{"formula": "ScZr3N", "sg": "Pm-3m", "case": "(110) surface, ending in half a plane of Zr over ScZrN", "xc": "r²SCAN", "perpendicular relaxation of the outermost zirconium atoms away from the slab's central plane [angstrom]": -0.16}
{"formula": "BaLaCuO3", "sg": "Cmcm", "case": "(010) surface, ending in Ba over CuO2", "xc": "r²SCAN", "perpendicular relaxation of the outermost barium atoms away from the slab's central plane [angstrom]": -0.12}
{"formula": "stannite Cu₂CdSiTe₄", "case": "(101) slab, top layer a half-occupied layer of Cd, then Te", "xc": "r2SCAN+rVV10", "perpendicular relaxation of the outermost cadmium atoms away from the slab's central plane [angstrom]": -1.63}
{"formula": "TiVInC", "sg": "P3̄m1", "case": "(101̄1) slab, top layer a half-occupied layer of Ti, then a half-occupied layer of C, In, V, a half-occupied layer of Ti and C", "xc": "r²SCAN", "perpendicular relaxation of the outermost titanium atoms away from the slab's central plane [angstrom]": -0.21}
{"formula": "Ba₂Cu₂O₃", "sg": "C2/m", "case": "(001) slab, top layer O, then Ba", "xc": "r²SCAN", "remark": "The ionisation energy lies outside the usual range, so it may be wrong", "perpendicular relaxation of the outermost oxygen atoms away from the slab's central plane [angstrom]": -1.93}
{"formula": "Dy₂O₂(CN₂)", "sg": "P3̄m1", "case": "(0001) slab, top layer O, then Dy", "xc": "r²SCAN", "perpendicular relaxation of the outermost oxygen atoms away from the slab's central plane [angstrom]": 0.04}
{"formula": "La₂NiO₄", "sg": "I4/mmm", "case": "(103) slab, top layer a half-occupied layer of O, then O and La", "xc": "r2SCAN+U", "perpendicular relaxation of the outermost oxygen atoms away from the slab's central plane [angstrom]": -0.03}
{"formula": "Cs(NH₃)OH", "sg": "P2₁/c", "case": "(001) slab, top layer H (out of CsH₂), then O, O, H, CsH (out of CsH₂), H, N, H, 2 H, Cs, H, N, N, H, Cs, 2 H, H, N, H and CsH₂", "xc": "r2SCAN+rVV10", "perpendicular relaxation of the outermost hydrogen atoms away from the slab's central plane [angstrom]": 0.20}
{"formula": "Cu₄Ge", "sg": "I4/m", "case": "(121) slab, top layer Cu₄Ge, then Cu₄Ge", "xc": "r²SCAN", "perpendicular relaxation of the outermost copper atoms away from the slab's central plane [angstrom]": -0.03, "perpendicular relaxation of the outermost germanium atoms away from the slab's central plane [angstrom]": 0.12}
{"formula": "Y₂Mo₄O₁₅", "sg": "P2₁/c", "case": "(011) slab, top layer O, then 2 O", "xc": "r²SCAN", "perpendicular relaxation of the outermost oxygen atoms away from the slab's central plane [angstrom]": -0.02}
{"formula": "ErFe₂Ge₂", "sg": "I4/mmm", "case": "(101) slab, top layer a half-occupied layer of Er, then Fe", "xc": "r²SCAN", "perpendicular relaxation of the outermost erbium atoms away from the slab's central plane [angstrom]": -0.37}
{"formula": "Pb₆S₅", "sg": "C2/m", "case": "(101̄) slab, top layer Pb₆S₅, then Pb₆S₅", "xc": "r2SCAN+rVV10", "perpendicular relaxation of the outermost lead atoms away from the slab's central plane [angstrom]": -0.20}
{"formula": "Sr₂ZnHfS₅", "sg": "Cmc2₁", "case": "(010) slab, top layer a half-occupied layer of S, then Zn, S, Sr, Sr, S, S and Hf", "xc": "r²SCAN", "perpendicular relaxation of the outermost sulfur atoms away from the slab's central plane [angstrom]": 0.01}
{"formula": "SrMg₉Al₂", "sg": "I4₁/amd", "case": "(100) slab, top layer a half-occupied layer of SrMgAl, then 2 Mg", "xc": "r²SCAN", "perpendicular relaxation of the outermost strontium atoms away from the slab's central plane [angstrom]": -0.28, "perpendicular relaxation of the outermost magnesium atoms away from the slab's central plane [angstrom]": -0.18, "perpendicular relaxation of the outermost aluminum atoms away from the slab's central plane [angstrom]": -0.07}
{"formula": "HfCuSi", "sg": "Pnma", "case": "(210) slab, top layer Si, then Hf", "xc": "r²SCAN", "perpendicular relaxation of the outermost silicon atoms away from the slab's central plane [angstrom]": 0.01}
{"formula": "CaBi₂RhO₆", "sg": "P2₁/c", "case": "(010) slab, top layer a half-occupied layer of O, then O, BiO, CaRh, BiO, O and 2 O", "xc": "r²SCAN", "perpendicular relaxation of the outermost oxygen atoms away from the slab's central plane [angstrom]": -0.23}
{"formula": "TiNb₄In", "sg": "Cmmm", "case": "(110) slab, top layer a half-occupied layer of In, then Nb", "xc": "r²SCAN", "perpendicular relaxation of the outermost indium atoms away from the slab's central plane [angstrom]": -0.01}
{"formula": "apatite-type Ba₅Mn₃O₁₂F", "case": "(101̄1) slab, top layer a half-occupied layer of O, then Ba, a half-occupied layer of O and O", "xc": "r2SCAN+U", "perpendicular relaxation of the outermost oxygen atoms away from the slab's central plane [angstrom]": -0.12}
{"formula": "HfNi5", "sg": "F-43m", "case": "(110) surface, ending in half a plane of Ni over HfNi3", "xc": "r²SCAN", "perpendicular relaxation of the outermost nickel atoms away from the slab's central plane [angstrom]": -0.11}
{"formula": "SrCu₂Ga", "sg": "R3̄m", "case": "(101̄1) slab, top layer a half-occupied layer of Ga, then Cu", "xc": "r²SCAN", "perpendicular relaxation of the outermost gallium atoms away from the slab's central plane [angstrom]": -0.23}
{"formula": "BaPd", "sg": "Cmcm", "case": "(001) surface, ending in BaPd over BaPd", "xc": "r²SCAN", "perpendicular relaxation of the outermost barium atoms away from the slab's central plane [angstrom]": 0.07, "perpendicular relaxation of the outermost palladium atoms away from the slab's central plane [angstrom]": -0.28}
{"formula": "Cu2CdGeSeS3", "sg": "Cm", "case": "(010) surface, ending in CuS over CdGeSeS", "xc": "r²SCAN", "perpendicular relaxation of the outermost sulfur atoms away from the slab's central plane [angstrom]": 0.22, "perpendicular relaxation of the outermost copper atoms away from the slab's central plane [angstrom]": -0.61}
{"formula": "ThSiSe", "sg": "I4/mmm", "case": "(101) surface, ending in half a plane of Si over Se", "xc": "r²SCAN", "perpendicular relaxation of the outermost silicon atoms away from the slab's central plane [angstrom]": -0.32}
{"formula": "BaFe4O7", "sg": "P63/m", "case": "(10-11) surface, ending in O over O and Fe", "xc": "r2SCAN+U", "perpendicular relaxation of the outermost oxygen atoms away from the slab's central plane [angstrom]": -0.03}
{"formula": "B33 HfNi", "sg": "Cmcm", "case": "(001) surface, ending in HfNi over HfNi", "xc": "r²SCAN", "perpendicular relaxation of the outermost hafnium atoms away from the slab's central plane [angstrom]": -0.13, "perpendicular relaxation of the outermost nickel atoms away from the slab's central plane [angstrom]": -0.07}
{"formula": "CuPO3F", "sg": "P-1", "case": "(111) surface, ending in OF over Cu", "xc": "r²SCAN", "perpendicular relaxation of the outermost oxygen atoms away from the slab's central plane [angstrom]": -0.18, "perpendicular relaxation of the outermost fluorine atoms away from the slab's central plane [angstrom]": 0.32}
{"formula": "Dy₂Mo₃Si₄", "sg": "P2₁/c", "case": "(010) slab, top layer DyMo, then Si", "xc": "r²SCAN", "perpendicular relaxation of the outermost molybdenum atoms away from the slab's central plane [angstrom]": -0.26, "perpendicular relaxation of the outermost dysprosium atoms away from the slab's central plane [angstrom]": 0.07}
{"formula": "NaGdSe₂", "sg": "R3̄m", "case": "(0001) slab, top layer a half-occupied layer of Na, then Se", "xc": "r2SCAN+rVV10", "perpendicular relaxation of the outermost sodium atoms away from the slab's central plane [angstrom]": -0.43}
{"formula": "tetragonal pentavanadium trisilicide", "case": "(101) slab, top layer V, then Si", "xc": "r²SCAN", "perpendicular relaxation of the outermost vanadium atoms away from the slab's central plane [angstrom]": -0.41}
{"formula": "SrAl₂Ge₂", "sg": "P3̄m1", "case": "(0001) slab, top layer a half-occupied layer of Sr, then Ge", "xc": "r²SCAN", "perpendicular relaxation of the outermost strontium atoms away from the slab's central plane [angstrom]": -0.35}
{"formula": "ordered Cd₀.₇₅Zn₀.₂₅Te", "sg": "I4̄2m", "case": "(001) slab, top layer a half-occupied layer of Cd, then 2 Te", "xc": "r2SCAN+rVV10", "perpendicular relaxation of the outermost cadmium atoms away from the slab's central plane [angstrom]": -1.46}
{"formula": "YbAu₂Si₂", "sg": "I4/mmm", "case": "(101) slab, top layer a half-occupied layer of Yb, then Au", "xc": "r²SCAN", "perpendicular relaxation of the outermost ytterbium atoms away from the slab's central plane [angstrom]": -0.34}